Mg6TiO8 (space group Fm-3m), at 600 K | DFT-r2SCAN | 50% quantile of the κ$_{L}$-weighted phonon frequency distribution 115 1/cm | 90% quantile of the κ$_{L}$-weighted phonon frequency distribution 347 1/cm
cobaltite (AsCoS) | DFT-r2SCAN | Co-projected ⟨ω$_{ph}$⟩ 262 1/cm | As-projected ⟨ω$_{ph}$⟩ 213 1/cm | S-projected ⟨ω$_{ph}$⟩ 331 1/cm
K$_{2}$Te$_{2}$Zn (space group Ibam) | r2SCAN+rVV10 | highest phonon frequency ω$_{max}$ 195 1/cm | average phonon frequency 103 1/cm | Debye temperature Θ$_{D}$ based on the mean phonon frequency ⟨ω⟩ 197 K | largest gap in the phonon spectrum 0 1/cm | zero-point energy correction 19.1 meV/atom | constant-volume specific heat (Cv, 298 K) 0.305 J/(g K)
BiO$_{8}$P$_{2}$Y (space group I-4m2), valence-band holes | r2SCAN+SOC | thermoelectric power at 900 K and a carrier density of 1e+18 cm⁻³ 728 μV/K | thermoelectric power at 900 K and a carrier density of 1e+19 cm⁻³ 529 μV/K | thermoelectric power at 900 K and a carrier density of 1e+20 cm⁻³ 332 μV/K | thermoelectric power at 900 K and a carrier density of 1e+21 cm⁻³ 141 μV/K
NbO$_{24}$P$_{6}$Sb$_{3}$ (space group R3) | DFT-r2SCAN (remark: signs depend on the cell's orientation) | e11 coefficient -0.15 C m⁻² | e14 coefficient 0.01 C m⁻² | e15 coefficient -0.14 C m⁻² | e22 coefficient 0.33 C m⁻² | e31 coefficient 0.09 C m⁻² | e33 coefficient 0.04 C m⁻²
Cd5OS4 (space group I-4m2), at 300 K | DFT-r2SCAN | 50% quantile of the κ$_{L}$-weighted phonon frequency distribution 37 1/cm | 90% quantile of the κ$_{L}$-weighted phonon frequency distribution 88 1/cm
BaGe (space group Cmcm) | DFT-r2SCAN | energy below which phonons contribute half of the electrical resistivity at 77 K 11 meV
CuAs2O4 (space group P42/mbc) | DFT-r2SCAN | thermal pressure slope ∂P$_{th}$/∂T along a at 300 K 1.6 MPa/K | compressive thermal stress along b per unit temperature rise in a fixed cell at 300 K 1.6 MPa/K | temperature derivative of thermal pressure in the c direction at 300 K 0.60 MPa/K